Calculated properties

formula, space group, system, experimental value, theory, result
Nb3TiSi2Sn2, P3m1, -, -, DFT (PBEsol), energy of formation -0.3 eV/atom
Mg2Pu, Fd-3m, -, -, DFT-LDA, bulk modulus 42 GPa
SrCr2O5, P21/m, -, -, DFT (PBEsol), shear modulus (Hill average) 40.39 GPa; Young's modulus (Hill average) 101.5 GPa; highest zone-centre vibration of the computed cell 871.1 cm⁻¹; largest spin moment on one atom 1.483 μB; Poisson's ratio (Hill average) 0.257; longitudinal speed of sound in a polycrystal 5.257 km/s
L10 AlTi, -, [110] axis strained uniaxially by +2.25%, "AlTi (tetragonal P4/mmm): a = 2.826, c = 4.074 Å (phase in multiphase Dy-doped Ti-Al alloy, XRD Rietveld refinement); unstrained AlTi (γ, P4/mmm): density = 3.83 g/cm³", r2SCAN meta-GGA, lattice constant a 2.837 Å; lattice constant c 4.027 Å; density 3.836 g/cm³; mean distance to the nearest neighbour 2.822 Å; shortest distance from Ti to its first shell of neighbours 2.822 Å; longest distance from Ti to its first shell of neighbours 2.863 Å